Pb3IBrF4 (I4mm) | r²SCAN+rVV10 | density: 7.70 g/cm³ | energy above competing phases: 13 meV/atom | cohesive energy: 3.80 eV/atom
RbNa2TbCl6 (R3) | DFT-PBEsol | density: 2.97 g/cm³
Ca₂CeSi₅ (Amm2, No. 38) | DFT-r2SCAN | density: 3.39 g/cm³ | energy above competing phases: 44 meV/atom | cohesive energy: 4.46 eV/atom | states at Fermi level: 0.43 per eV per atom
RbGeF3 (R3m) | DFT-r2SCAN | density: 3.03 g/cm³ | cohesive energy: 4.04 eV/atom
Sc₂BeGe₂ (Immm, No. 71) | DFT-PBE | density: 4.71 g/cm³ | energy above competing phases: 122 meV/atom | cohesive energy: 4.44 eV/atom | states at Fermi level: 0.84 per eV per atom
Si6IBr (Pm), no spin | r²SCAN+D4 | density: 3.21 g/cm³
K₂PdH₃ (Immm, No. 71) | DFT-r2SCAN | density: 3.07 g/cm³ | cohesive energy: 2.43 eV/atom | states at Fermi level: 0.136 per eV per atom
1T-PdTe₂ | vdW-DF-cx | density: 8.29 g/cm³ | energy above competing phases: -45 meV/atom | states at Fermi level: 0.50 per eV per atom [expt.: density = 8.29 g/cm³ (CdI2 type, polycrystal)]